First-principles data

Formula; Space group; Case; Method; Result
Mg2AsN3; Cmc2_1, orthorhombic; O interstitial defect (O_i); the study of a defect (r2SCAN, against HSE06's band edges); "defect formation energy for a midgap Fermi level, minimized over the allowed atomic chemical potentials 4.75 eV; energy to form the interstitial from its elemental reservoir at a mid-gap Fermi level 0.14 eV"
Sc2Se2S; C2/m, monoclinic; O interstitial defect (O_i); the study of a defect (r2SCAN, against HSE06's band edges); "defect formation energy for a midgap Fermi level, minimized over the allowed atomic chemical potentials 1.97 eV; energy to form the interstitial from its elemental reservoir at a mid-gap Fermi level -1.26 eV"
BaZrTe3; Pnma, orthorhombic; Na interstitial defect (Na_i); the study of a defect (r2SCAN, against HSE06's band edges); "defect formation energy for a midgap Fermi level, minimized over the allowed atomic chemical potentials 1.08 eV; sodium interstitial defect formation energy relative to the pure element, with the Fermi level at midgap -0.36 eV"
clinoenstatite (magnesium metasilicate); P2_1/c, monoclinic; Li interstitial defect (Li_i); the study of a defect (r2SCAN, against HSE06's band edges, with one trapped carrier's self-interaction removed); "defect formation energy for a midgap Fermi level, minimized over the allowed atomic chemical potentials 0.25 eV; energy to form the interstitial from its elemental reservoir at a mid-gap Fermi level -1.11 eV"
Al17O21N3; P1, triclinic; Zn atom occupying an Al lattice site (Zn_Al); the study of a defect (r2SCAN, against HSE06's band edges); defect formation energy for a midgap Fermi level, minimized over the allowed atomic chemical potentials 0.94 eV
Mg2SnGeN4; Pmn2_1, orthorhombic; H interstitial defect (H_i); the study of a defect (r2SCAN, against HSE06's band edges); defect formation energy for a midgap Fermi level, minimized over the allowed atomic chemical potentials 0.58 eV
B; Pnnm; Zn on B's site; the study of a defect (r2SCAN, against HSE06's band edges); defect formation energy for a midgap Fermi level, minimized over the allowed atomic chemical potentials 2.83 eV
8H-silicon carbide; P6_3mc, hexagonal; Zn atom occupying a Si lattice site (Zn_Si); the study of a defect (r2SCAN, against HSE06's band edges); defect formation energy for a midgap Fermi level, minimized over the allowed atomic chemical potentials 3.69 eV